DFT results

compound, symmetry, functional, second-order elastic constant C44 [GPa], second-order elastic constant C55 [GPa], second-order elastic constant C66 [GPa]
CdMgTe2, "Amm2, no. 38", r2SCAN+rVV10 and r2SCAN, 12.1, 12.3, 7.3